First-principles data

When the reaction Cu(hfac)2(g) + 2 Al(C2H5)3(g) → CuAl2(s) + 3/2 CF3CHCHC(CF3)O(g) + 6 C2H4(g) + HCHO(g) + 3/2 CO(g) + 3 HF(g) (hfac: hexafluoroacetylacetonate) is calculated with RPBE//rev-vdW-DF2 (remark: this method missed its lab check, putting depositions too far uphill), the electronic energy of reaction is 3.36 eV, the Δ_rG at 200 °C, p_i = 1 bar for every gas is -4.47 eV, the Δ_rG at 300 °C, p_i = 1 bar for every gas is -5.96 eV and the Δ_rG at 400 °C, p_i = 1 bar for every gas is -7.43 eV. When the Σ3 [1-10] (552)/(112) asymmetric tilt boundary in CsCl-type RuAl is calculated with RPBE (remark: not checked against measurements), the work of separation is 3.34 J/m^2. When bis(ethylbenzene)molybdenum adsorbed on a full inhibitor layer of trimethoxy(propyl)silane (bound by Si(nPr)(OMe)3 → SiC5H13O2* + CH2O* + ½ H2; 2.0 per nm²) on bare (110) face of tungsten (1.48 nm² supercell) is calculated with transition-state theory on rev-vdW-DF2//r2SCAN+rVV10 (remark: not checked against measurements; the reference layer relaxed to a lower form; with estimated vibrations), the Arrhenius parameter E_a of molecular desorption at 250 °C is 0.65 eV, the log10 k_des (k_des in s⁻¹) for desorption of the intact molecule at 150 °C is 10.7 and the log10 k_des (k_des in s⁻¹) for desorption of the intact molecule at 250 °C is 12.2. When the reaction [C4H8O]H* + Hf(NMe2)4 → [C4H8O]Hf(NMe2)3* + HNMe2 (Hf(NMe2)4 = tetrakis(dimethylamido)hafnium) at a full inhibitor layer of butanal (bound by butanal + H* → C4H9O*; 3.0 per nm²), less one molecule per cell, on hydroxylated m-ZrO2(-111) slab carrying 4.5 bridging OH per nm² (1.33 nm² supercell) is calculated with HSE06-D3(BJ)//r2SCAN+rVV10 (remark: not checked against measurements; the separated products may be too high), the reaction energy from the separated reactants to the separated products is -1.31 eV. We ran HSE06 on r2SCAN+rVV10 geometries on non-polar orthorhombic (Pbcn) HfO2 with La on 6.25% of the cation sites and compensating vacancies on 1.56% of the O sites, with the dopants filling adjacent cation planes in turn, normal to the polar phase's c axis (Hf30La2O63 supercell, zero stress) (remark: not checked against measurements) and found that its highest occupied state relative to that of the ferroelectric Pca2_1 phase (anion alignment) is -0.24 eV and its anion-aligned conduction band edge, with the polar Pca21 phase's conduction band edge as zero is 0.18 eV. We ran harmonic transition-state theory on r2SCAN+rVV10//rev-vdW-DF2 on the surface reaction SiH3(ads) → SiH2(ads) + H(ads) on ScSi(010) with mixed Sc/Si termination (c < a < b) (remark: the same calculation in rev-vdW-DF2 missed its lab check on barriers) and found that its log10 of the rate constant of the forward reaction in s⁻¹ at 200 °C is 10.5, its log10 of the rate constant of the forward reaction in s⁻¹ at 300 °C is 10.8 and its log10 of the rate constant of the forward reaction in s⁻¹ at 400 °C is 11.0. When the Si-terminated TiSi(210) slab with CHCHCHCHC adsorbed (bulk axes b < c < a) is calculated with r2SCAN+rVV10//rev-vdW-DF2 (remark: the same calculation in rev-vdW-DF2 missed its lab check), the E_form using CH4 gas and H2 gas as references is 5.89 eV. When the surface reaction CH3CHCH_ads → CH3CCH_ads + H_ads on Al3Sc(111), Al/Sc termination is calculated with optB88-vdW//rev-vdW-DF2 (remark: not checked against measurements), the reaction energy with each species adsorbed separately is -0.33 eV. We ran DFT-r2SCAN on an O atom (bonded to 3 Ga; 2.38 Å from the defect) at interstitial H (charge +1; as a hydroxyl; nearest metals Ga at 2.3 Å, Zn at 2.6 Å, Ga at 2.9 Å, In at 3.1 Å and Ga at 3.2 Å) in amorphous In-Ga-Zn-O (In:Ga:Zn = 2:2:1) (remark: not checked against measurements; a learned potential made the glass; includes a lasting rearrangement of the glass; without the cell's charged background, about 0.2 eV higher per unit of positive charge; with the core hole its sign may differ) and found that its initial-state O 1s core-level binding energy shift relative to the O average in the defect-free film is 0.58 eV and its initial-state contribution to the O 1s binding energy shift, referenced to the same atom with no defect present is 0.02 eV. When the reaction NH2* + aniline → NHPh* + NH3 (surface group's replacement) on amorphous Si2N2O with 1.7 NH2, 3.4 OH and 3.4 NH per nm² (1.18 nm² supercell) is calculated with r2SCAN+rVV10 (remark: one patch of a glass that a learned potential made), the ZPE contribution to E_a (from the adsorbed state) is -0.07 eV, the vibrational zero-point contribution to the saddle-point energy relative to the reactants at infinite separation is -0.06 eV and the change in zero-point energy upon adsorption, before any reaction is 0.01 eV. We ran B2GP-PLYP-D3(BJ)//ωB97X-D3(BJ) on the gas-phase dissociative ionization e⁻ + RuCl3 → RuCl2 + Cl⁺ + 2 e⁻ (remark: not checked against measurements) and found that its E_th (thermochemical, 0 K) is 15.31 eV. We ran rev-vdW-DF2 on Al/Ni-terminated NiAl(110) with one outermost Al atom replaced by Zn (remark: this method missed its lab check on pure metals) and found that its substitution energy of Zn for Al relative to bulk Zn and bulk Al is 0.67 eV and its impurity segregation energy, E(this site) − E(same site type 4.2 Å deep) is -0.10 eV. When V_O + H near the interface of a-SiO2 on a-InGaZnO4 (model 2) (distance from interface 1 into the amorphous InGaZnO4: 1.2 Å) is calculated with DFT-HSE06 (remark: one site in one model), the net spin moment of the cell at charge +1 is 0.00 μ_B, the shortest bond distance from the H atom, to a neighbouring Zn, charge state +1 is 1.694 Å and the Q(H) from IAO analysis, charge state +1 is -0.52 e. When a Zn atom (bonded to 4 O; 2.69 Å from the defect) at an O vacancy holding one H (charge -1; as H on metal; the missing O was bonded to 2 In and 1 Ga; nearest metals Ga at 1.8 Å, In at 2.2 Å, Zn at 2.7 Å, Ga at 3.0 Å and In at 3.2 Å) in InGaZnO4 (amorphous, low density, 4.75 g/cm³) is calculated with DFT-r2SCAN (remark: such values missed their lab check; a learned potential made the glass; it may ionize in a larger cell; metals trap two of the electrons, and in HSE06 such forms are almost never as stable as charge +1), the ⁶⁷Zn quadrupolar coupling constant C_Q is -17.8 MHz and the η (EFG) is 0.76. When NMe3 adsorbed on fluorinated monoclinic HfO2(-111), with 18.3 F per nm² (molecular adsorption, coverage 0.76 nm⁻²) is calculated with r2SCAN+rVV10 (remark: the surface is metastable, as it has a lower form; a bond of the surface opens), the slab deformation energy is 1.35 eV, the energy cost of distorting the adsorbate from its free geometry to its adsorbed geometry is 0.13 eV, the interaction term of the adsorption energy, with adsorbate and surface in their deformed geometries is -2.65 eV and the nonlocal dispersion component of E_ads is -0.48 eV. We ran HSE06 on r2SCAN geometries on an O atom (of a hydroxyl; neighbours Zn at 2.05 Å (which has 4 O), Zn at 2.06 Å (4 O), Zn at 2.08 Å (5 O); H at 0.985 Å; 0.98 Å from the defect) at interstitial H (charge +1; as a hydroxyl; nearest metals Zn at 2.5 Å, Zn at 2.5 Å, Zn at 2.6 Å, Zn at 2.6 Å and Zn at 2.6 Å) in amorphous In-Zn-O with In:Zn = 1:3 (remark: such values missed their lab check; a learned potential made the glass; includes a lasting rearrangement of the glass) and found that its ¹⁷O quadrupole coupling C_Q (eQV_zz/h) is -4.70 MHz and its η (EFG) is 0.87. When B3-type AlN with cation-site occupancies of 12.5% Zn and 12.5% Hf (zero stress, one Al36Zn6Hf6N48 special quasirandom structure (SQS)) is calculated with DFT-r2SCAN (remark: not checked against measurements), the a-axis length is 4.469 Å. When the reaction [C4H9O3P]H* + HfI4 → [C4H9O3P]HfI3* + HI at a full inhibitor layer of butylphosphonic acid (bound by BuPO3H2 + OH* → PC4H10O3* + H2O; 3.4 per nm²) on amorphous SiO2 with 4.1 OH per 100 Å² of surface (1.45 nm² supercell) is calculated with HSE06-D3(BJ)//r2SCAN+rVV10 (remark: not checked against measurements; a chelated product may be lower; one patch of a glass that a learned potential made; the slab has a lower form), the reaction energy with the products still adsorbed, referenced to the separated reactants is -1.95 eV and the reaction energy from the separated reactants to the separated products is -1.26 eV. When an N atom (in C6H18HfN3; bonded to 2 C and Hf) of the adsorbed product of the step Hf(NMe2)4 → Hf(NMe2)3* + NMe2* on bare Ru(0001) (coverage 0.99 per nm²) is calculated with r2SCAN+rVV10 (remark: the product may have lower forms), the length of the shortest nitrogen–carbon bond is 1.44 Å, the longest N–C bond length is 1.45 Å, the bonded N–Hf distance is 2.05 Å and the height h above the top non-H atom of the adsorbate-free slab is 3.9 Å. We ran DFT-r2SCAN on Cl at the Σ11 (113)[1-10] symmetric tilt grain boundary of fcc Ir (one solute per 0.86 nm² of GB, occupying the most loosely packed Ir site) (remark: this method missed its lab check) and found that its segregation energy ΔE_seg from a bulk Ir substitutional site (negative if bound) is -0.85 eV. When an O atom (bonded to 2 Ga and 1 Zn; 2.84 Å from the defect) at interstitial H (charge +1; as a hydroxyl; nearest metals Zn at 2.4 Å, In at 2.5 Å, Zn at 2.6 Å, In at 2.7 Å and Ga at 3.0 Å) in amorphous In-Ga-Zn-O (In:Ga:Zn = 4:2:3) is calculated with DFT-r2SCAN (remark: not checked against measurements; a learned potential made the glass; without the cell's charged background, about 0.2 eV higher per unit of positive charge; with the core hole its sign may differ), the initial-state O 1s core-level binding energy shift relative to the O average in the defect-free film is 0.57 eV and the initial-state contribution to the O 1s binding energy shift, referenced to the same atom with no defect present is 0.13 eV. When the Cl-for-O substitution in amorphous Ga-Zn oxide with 1 Ga to every 5 Zn (site-averaged) is calculated with DFT-HSE06 (remark: a learned potential made the glass; not checked against measurements; some of its traps are shallow in r2SCAN, and may ionise in a larger cell), the (+1/−1) charge transition level below the CBM is -0.18 eV. We ran rev-vdW-DF2//r2SCAN+rVV10 on the reaction Cl* + H* → HCl(g) (recombinative desorption) at the two atoms of one dimer (Ge-Cl and Ge-H) on otherwise clean Si(001)-2×1, with its top two layers of Ge (2.36 nm² surface cell) (remark: r2SCAN+rVV10 missed its lab check on barriers) and found that its forward reaction barrier, E_a,fwd is 1.42 eV, its reverse barrier height with respect to the products in their adsorbed state is 0.11 eV and its E_a,overall incl. desorption (largest energy increase from any state to a later one) is 1.57 eV. When one Ne atom in amorphous Si3N4 network (bottleneck geometry for a single cell: centre to nearest atom of the empty glass 1.69 Å, ring composition 5 Si and 5 N, shortest guest–glass separation Ne···N 2.07 Å) is calculated with PBE0-D3(BJ) on r2SCAN+rVV10 geometries (remark: not checked against measurements; a learned potential made the glass), the overall permeation barrier along the optimal minimum-energy path (MEP) through the glass, referenced to the isolated gas species is 4.13 eV and the bottleneck energy of the easiest diffusion path through the glass, relative to the most stable site is 3.46 eV.